Calculated properties

formula; space group; system; method; result
tetragonal HgAl2SiSb4; I-42m; (100) face; r²SCAN; surface energy per unit area 0.62 J/m2
orthorhombic ScAlTiO5; Pnma; -; HSE06; calculated direct gap E_g^dir 4.75 eV